1. amorphous InGaZnO4 of low density (5.53 g/cm³), Zn atom (bonded to 4 O; 2.65 Å from the defect) at an O vacancy holding two H (charge +2; as one H on metal and a hydroxyl; the missing O was bonded to 2 In, 1 Ga and 1 Zn; nearest metals Ga at 1.7 Å, Zn at 2.0 Å, In at 2.6 Å, In at 2.9 Å and Ga at 3.1 Å): DFT (r2SCAN) (remark: not checked against measurements; a learned potential made the glass; without the cell's charged background, about 0.2 eV higher per unit of positive charge; with the core hole its sign may differ) ΔE_B(Zn 1s, initial state) with respect to the pristine-film Zn average -0.30 eV, defect-induced initial-state shift in the Zn 1s binding energy of the same atom 0.21 eV